When cubic In2ZnSe4 (#227) is calculated with TPSS (remark: doubtful: it includes the strain energy of another functional's geometry), the total-energy difference E − E_Aem2 is 16.99 meV atom⁻¹.